We ran r2SCAN on KSbF6 (potassium hexafluoroantimonate) [No. 132] and found that its Vzz at the K nucleus is 0.44 ×10²¹ V/m², its electric field gradient asymmetry η at the potassium nucleus is 0.00, its magnitude of the K quadrupole coupling constant is 0.640 MHz, its highest ν_NQR(K) is 0.320 MHz, its Vzz at the Sb nucleus is -1.12 ×10²¹ V/m² and its electric field gradient asymmetry η at the antimony nucleus is 0.34.

When Ba3Zn3Al [No. 63] is calculated with r2SCAN, the Vzz at the Al nucleus is 1.10 ×10²¹ V/m², the electric field gradient asymmetry η at the aluminum nucleus is 0.82, the magnitude of the Al quadrupole coupling constant is 3.91 MHz and the highest ν_NQR(Al) is 1.07 MHz.

We ran r2SCAN on AgTiWO6 [No. 15] and found that its Vzz at the W nucleus is 16.4 ×10²¹ V/m² and its electric field gradient asymmetry η at the tungsten nucleus is 0.90.

When VPd2Pt [No. 11] is calculated with r2SCAN, the Vzz at the V nucleus is 2.62 ×10²¹ V/m², the electric field gradient asymmetry η at the vanadium nucleus is 0.77, the magnitude of the V quadrupole coupling constant is 3.30 MHz and the highest ν_NQR(V) is 0.662 MHz.

When Co3FeN4 [I-42m] is calculated with r2SCAN, the Vzz at the Fe nucleus is -0.98 ×10²¹ V/m², the electric field gradient asymmetry η at the iron nucleus is 0.00, the Vzz at the N nucleus is -0.56 ×10²¹ V/m², the electric field gradient asymmetry η at the nitrogen nucleus is 0.11, the magnitude of the N quadrupole coupling constant is 0.275 MHz and the highest ν_NQR(N) is 0.214 MHz.

We ran r2SCAN on CoNiAs4 [No. 10] and found that its Vzz at the Co nucleus is -2.19 ×10²¹ V/m², its electric field gradient asymmetry η at the cobalt nucleus is 0.64, its magnitude of the Co quadrupole coupling constant is 22.2 MHz, its highest ν_NQR(Co) is 4.55 MHz, its Vzz at the Ni nucleus is -2.66 ×10²¹ V/m² and its electric field gradient asymmetry η at the nickel nucleus is 0.05.

When La3ScSb2 [No. 71] is calculated with r²SCAN+rVV10, the Vzz at the Sc nucleus is -1.22 ×10²¹ V/m², the electric field gradient asymmetry η at the scandium nucleus is 0.05, the magnitude of the Sc quadrupole coupling constant is 6.48 MHz, the highest ν_NQR(Sc) is 1.39 MHz, the Vzz at the Sb nucleus is -3.34 ×10²¹ V/m² and the electric field gradient asymmetry η at the antimony nucleus is 0.45.

We ran r²SCAN+rVV10 on C12H10CrO3S [P21] and found that its Vzz at the Cr nucleus is 3.59 ×10²¹ V/m², its electric field gradient asymmetry η at the chromium nucleus is 0.26, its magnitude of the Cr quadrupole coupling constant is 13.0 MHz, its highest ν_NQR(Cr) is 6.58 MHz, its Vzz at the S nucleus is -28.0 ×10²¹ V/m² and its electric field gradient asymmetry η at the sulfur nucleus is 0.61.

When C14H18F4I2N2S2 [No. 2] is calculated with r²SCAN+rVV10, the Vzz at the N nucleus is -8.69 ×10²¹ V/m², the electric field gradient asymmetry η at the nitrogen nucleus is 0.19, the magnitude of the N quadrupole coupling constant is 4.30 MHz, the highest ν_NQR(N) is 3.42 MHz, the Vzz at the S nucleus is -26.1 ×10²¹ V/m² and the electric field gradient asymmetry η at the sulfur nucleus is 0.57.

When Sr3YNi2O8 [No. 38] is calculated with r²SCAN+U, the Vzz at the Y nucleus is -7.59 ×10²¹ V/m² and the electric field gradient asymmetry η at the yttrium nucleus is 0.06.

When double perovskite Ba2LuNbO6 is calculated with r2SCAN, the Vzz at the Ba nucleus is 0.00 ×10²¹ V/m², the Vzz at the Lu nucleus is 0.00 ×10²¹ V/m², the Vzz at the Nb nucleus is 0.00 ×10²¹ V/m², the Vzz at the O nucleus is -0.57 ×10²¹ V/m², the electric field gradient asymmetry η at the oxygen nucleus is 0.00 and the magnitude of the O quadrupole coupling constant is 0.352 MHz.

We ran r²SCAN+rVV10 on C21H17NO [No. 7] and found that its Vzz at the O nucleus is -14.9 ×10²¹ V/m², its electric field gradient asymmetry η at the oxygen nucleus is 0.30, its magnitude of the O quadrupole coupling constant is 9.21 MHz, its highest ν_NQR(O) is 2.72 MHz, its Vzz at the N nucleus is -8.78 ×10²¹ V/m² and its electric field gradient asymmetry η at the nitrogen nucleus is 0.16.

We ran r2SCAN on Li3Nb6O11 [No. 164] and found that its Vzz at the Nb nucleus is -4.81 ×10²¹ V/m², its electric field gradient asymmetry η at the niobium nucleus is 0.10, its magnitude of the Nb quadrupole coupling constant is 37.2 MHz and its highest ν_NQR(Nb) is 6.20 MHz.

We ran r2SCAN on Sc2AlF9 [No. 164] and found that its Vzz at the Sc nucleus is -0.32 ×10²¹ V/m², its electric field gradient asymmetry η at the scandium nucleus is 0.00, its magnitude of the Sc quadrupole coupling constant is 1.72 MHz, its highest ν_NQR(Sc) is 0.369 MHz, its Vzz at the Al nucleus is 0.122 ×10²¹ V/m² and its electric field gradient asymmetry η at the aluminum nucleus is 0.00.

We ran r2SCAN on LuTiSi [No. 129] and found that its Vzz at the Lu nucleus is -9.64 ×10²¹ V/m², its electric field gradient asymmetry η at the lutetium nucleus is 0.00, its magnitude of the Lu quadrupole coupling constant is 814 MHz, its highest ν_NQR(Lu) is 174 MHz, its Vzz at the Ti nucleus is -0.78 ×10²¹ V/m² and its electric field gradient asymmetry η at the titanium nucleus is 0.00.

When Fr4HgP2 [No. 166] is calculated with r²SCAN+rVV10, the Vzz at the P nucleus is 5.30 ×10²¹ V/m² and the electric field gradient asymmetry η at the phosphorus nucleus is 0.00.